{"formula": "La4Re6O19", "sg": "I23", "case": "wavelength: 633, thickness: 10", "xc": "DFT-r2SCAN", "remark": "only rough, in a semimetal", "intermediate-to-maximum principal plasma frequency ratio": 0.65}
{"formula": "Pr2CuSn4", "sg": "Pnma", "xc": "DFT-r2SCAN", "intermediate-to-maximum principal plasma frequency ratio": 0.97, "flat-surface solar absorptance [%]": 41, "visible light transmittance of a film 10 nm thick [%]": 23, "Q_LSP (−ε′/ε″) at 633 nm": 0.05, "reflectivity at 633 nm [%]": 55, "reflectance contrast between polarisations at 633 nm [points]": 6}
{"formula": "Li5Mg5Ga2", "sg": "C2/m", "xc": "DFT-r2SCAN", "intermediate-to-maximum principal plasma frequency ratio": 0.93, "flat-surface solar absorptance [%]": 26, "visible light transmittance of a film 200 nm thick [%]": 0.00, "Q_LSP (−ε′/ε″) at 555 nm": 1.22, "reflectivity at 555 nm [%]": 77, "reflectance contrast between polarisations at 555 nm [points]": 4}
{"formula": "La4GaTe3", "sg": "P2/c", "xc": "DFT-r2SCAN", "intermediate-to-maximum principal plasma frequency ratio": 0.95, "flat-surface solar absorptance [%]": 63, "visible light transmittance of a film 10 nm thick [%]": 56, "Q_LSP (−ε′/ε″) at 633 nm": 0.00, "reflectivity at 633 nm [%]": 33, "reflectance contrast between polarisations at 633 nm [points]": 3}
{"formula": "CoGa2", "sg": "P4/mmm", "xc": "DFT-r2SCAN", "intermediate-to-maximum principal plasma frequency ratio": 1, "flat-surface solar absorptance [%]": 49, "visible light transmittance of a film 10 nm thick [%]": 46, "Q_LSP (−ε′/ε″) at 555 nm": 0.00, "reflectivity at 555 nm [%]": 37, "reflectance contrast between polarisations at 555 nm [points]": 8}
{"formula": "NbWO4", "sg": "I4_1md", "xc": "DFT-r2SCAN", "intermediate-to-maximum principal plasma frequency ratio": 1, "flat-surface solar absorptance [%]": 62, "visible light transmittance of a film 10 nm thick [%]": 54, "Q_LSP (−ε′/ε″) at 633 nm": 0.00, "reflectivity at 633 nm [%]": 28, "reflectance contrast between polarisations at 633 nm [points]": 16}
{"formula": "Cu4SiPS4", "sg": "I-4", "xc": "DFT-r2SCAN", "intermediate-to-maximum principal plasma frequency ratio": 1, "flat-surface solar absorptance [%]": 64, "visible light transmittance of a film 200 nm thick [%]": 3, "Q_LSP (−ε′/ε″) at 555 nm": 0.00, "reflectivity at 555 nm [%]": 20, "reflectance contrast between polarisations at 555 nm [points]": 5}
{"formula": "LaPtAl3", "sg": "I4mm", "xc": "DFT-r2SCAN", "intermediate-to-maximum principal plasma frequency ratio": 1, "flat-surface solar absorptance [%]": 40, "visible light transmittance of a film 10 nm thick [%]": 28, "Q_LSP (−ε′/ε″) at 633 nm": 0.32, "reflectivity at 633 nm [%]": 60, "reflectance contrast between polarisations at 633 nm [points]": 11}